shandite-type Co3InSnS2 by DFT-PBEsol → theoretical minimum direct band gap 0.438 eV